{"compound": "one Sc atom on free-standing graphene with a four-atom hole (one C and its three neighbours)", "system": "at its deepest site", "method": "r²SCAN+rVV10", "remark": "the spin state depends on the k-mesh", "Hirshfeld spin moment of Sc [μB]": 0.00, "total magnetization [μB]": 0}